First-principles data

Q: What does r²SCAN give for a sheet of In3AlGa2Se6 (remark: doubtful: the cell and its end members may not have kept one structure)?
A: The mixing energy relative to isostructural InGaSe2 and InAlSe2 sheets is -2.879 meV atom⁻¹.